DFT results

According to DFT (r2SCAN), the Al-Mo pair (Al on Cu's site and Mo on Cu's site) in Cu (space group Fm-3m) (108-site supercell, 2.64 Å apart, on lattice sites 2.53 Å apart, sharing 4 host neighbours) has a change in total relaxation volume on association of the two defects of 0.5 Å3, a maximum host-atom displacement of 0.07 Å, a QTAIM atomic charge q(Al) of 1.74 e, a closest Al-Cu contact of 2.49 Å, an offset Δr(Al) from the lattice site of 0.07 Å and a QTAIM atomic charge q(Mo) of 0.25 e. At the DFT (r2SCAN) level, the C-F pair, with C interstitial and F substituting off-center for Mo, in Mo (space group Im-3m, cubic) (pair at 3.02 Å in a cell of 108 lattice sites, bridged by 2 host atoms, 6 Mo in the first shell of C, 5 in that of F) shows a change in total relaxation volume on association of the two defects of 0.5 Å3, a maximum host-atom displacement of 0.40 Å, a QTAIM atomic charge q(C) of -1.49 e, a closest C-Mo contact of 1.94 Å, a QTAIM atomic charge q(F) of -0.80 e and a closest F-Mo contact of 2.18 Å. According to DFT (r2SCAN), the complex of two silicon atoms replacing two ruthenium atoms in Ru (space group P6<sub>3</sub>/mmc, hexagonal) (96-site supercell, pair separation 2.92 Å, lattice-site separation 2.71 Å, 4 common host neighbors) has a change in total relaxation volume on association of the two defects of 0.3 Å3, a maximum host-atom displacement of 0.04 Å, a QTAIM atomic charge q(Si) of 0.34 e, a closest Si-Ru contact of 2.59 Å and an offset Δr(Si) from the lattice site of 0.10 Å. At the DFT (r2SCAN) level, the Cl-O complex (off-center substitutional Cl at the Al site, interstitial O) in CuAl2 (space group I4/mcm, tetragonal) (θ-phase structure, supercell of 96 sites, pair separation 4.26 Å, no shared host neighbors, Cl with 3 Al neighbors, O with 4 Al neighbors) shows a change in total relaxation volume on association of the two defects of -0.1 Å3, a maximum host-atom displacement of 0.49 Å, a QTAIM atomic charge q(Cl) of -1.06 e, a closest Cl-Al contact of 2.37 Å, an offset Δr(Cl) from the lattice site of 1.34 Å and a QTAIM atomic charge q(O) of -1.83 e.